## danburite (CaSi₂B₂O₈)
DFT (r2SCAN) results
remark: of the electrons alone, at long wavelengths
refractive index (RI): 1.64
linear birefringence: 0.00449
expt.: refractive index = 1.633 (danburite, at 589 nm), size of the birefringence = 0.006 (danburite, single crystal, at 589 nm, approximate, yellow natural gem)

## chalcopyrite silver aluminium sulfide
r2SCANh results
ΔEf: -1.0 eV per atom